Simulation summary

formula & system & method & magnetization integrated over the atomic spheres of the MoF at 174.03 fs [μ_B] & magnetization integrated over the atomic spheres of the MoF at 219.8 fs [μ_B] \\
\hline
F-modified Mo(100) (7.6 F nm⁻² added to the bare surface) & recoil ejection of MoF from the surface, recoil of 7.767 eV along the outward normal given to the entire MoF group with the ligands it shares with neighbours, 8 Mo–Mo and 1 F–Mo surface bonds, Mo 1.60 Å beneath the top atom, cell area 0.79 nm², 0 K, one trajectory & r2SCAN molecular dynamics & 3.95 & 3.96 \\